Formula  Case  Method  Remark  Result
reaction Ru(PhEt)(chd)* → Ru(PhEt)* + chd* on Ru(0001) precovered with 7.5 NH per nm²  1.59 nm² cell, PhEt: ethylbenzene, chd: 1,3-cyclohexadiene  rev-vdW-DF2  this method missed its lab check on clean surfaces' barriers; DFT didn't follow the whole path  activation barrier from the adsorbed reactant 2.16 eV; energy of the transition state relative to the gas-phase reactant 1.18 eV
N2H4* → NH2NH* + H* on ethylbenzene-precovered Mo(110) (1.7 molecules/nm²)  1.75 nm² cell, PhEt: ethylbenzene  rev-vdW-DF2  this method missed its lab check on clean surfaces' barriers; the search may have missed a lower arrangement of the layer  activation barrier from the adsorbed reactant 0.44 eV; reverse activation barrier from the separately adsorbed products 1.89 eV